First-principles data

sodium azide (R-3m, #166), pressurized to 6 GPa; PBEsol; ΔV/V_0 -15.74 %
tetragonal zirconium dihydride, pressurized to 4 GPa; PBEsol; ΔV/V_0 -2.705 %
hcp cadmium (P63/mmc, #194), pressurized to 2 GPa; r2SCAN; ΔV/V_0 -3.594 %
2H-tin disulfide, pressurized to 1.5 GPa; PBE+D3(BJ); ΔV/V_0 -4.269 %
NaInSe2 (R-3m, #166), pressurized to 2 GPa; PBEsol; ΔV/V_0 -4.288 %
stishovite (SiO2) (P42/mnm), at 2 GPa; PBEsol; ΔV/V_0 -0.676 %
aluminum nitride, pressurized to 6 GPa; PBEsol; ΔV/V_0 -2.778 %
β-Sn (I41/amd), at 4.5 GPa; PBEsol; ΔV/V_0 -6.555 %
O3-sodium cobalt oxide (R-3m, #166), pressurized to 7.5 GPa; PBEsol; ΔV/V_0 -4.404 %
alpha-tantalum hemicarbide, pressurized to 6 GPa; PBEsol; ΔV/V_0 -2.078 %
AlB2-type NbB2 (P6/mmm), at 8 GPa; PBEsol; ΔV/V_0 -2.488 %
rhombohedral antimony, pressurized to 2 GPa; PBEsol; ΔV/V_0 -4.072 %
wurtzite InN (P63mc), at 1.5 GPa; PBEsol; ΔV/V_0 -1.073 %
hexagonal lanthanum oxide, pressurized to 2 GPa; PBEsol; ΔV/V_0 -1.636 %
α-potassium bifluoride (I4/mcm, #140), pressurized to 16 GPa; PBEsol; ΔV/V_0 -23.54 %
Zn2STe (P3m1), at 0.5 GPa; PBEsol; ΔV/V_0 -0.820 %
MAX-phase Ti2AlN, pressurized to 10 GPa; PBEsol; ΔV/V_0 -5.255 %
α-rhombohedral boron, pressurized to 10 GPa; PBEsol; ΔV/V_0 -4.117 %